With r2SCAN meta-GGA, we obtain for a Ga atom (bonded to 4 O at 1.81 to 1.88 Å) (the higher in coupling of 2 such) in melt-quenched amorphous InGaZnO4 (quench rate 3 K/ps) (defect-free, melt-quenched sample 5) (remark: such values missed their lab check; a learned potential made the glass) a ⁷¹Ga quadrupole coupling constant (C_Q) of 18.6 MHz and an asymmetry parameter of the nuclear quadrupole interaction of 0.23.